First-principles data

r2SCAN on r2SCAN+rVV10 geometries run on bare NiAl(110), O atom (bonded to H and O) of intact adsorbed H2O2, coverage 1.08 per nm² (remark: at best metastable, as a reacted form is lower) finished: Bader charge of O (ground state) = -0.58 e, Bader charge of O (with the core hole, counting its charge) = -0.54 e, adsorbate's gain of Bader electrons with the core hole (which overstates the charge transfer) = 0.96